DFT results

DFT-r2SCAN run on Ta at the Σ5 (001) twist grain boundary in fcc Rh, Rh-site substitution at the loosest site, GB area per solute 0.72 nm² (remark: this method missed its lab check) finished: solute binding energy relative to a substitutional site in bulk Rh, negative if bound = 0.04 eV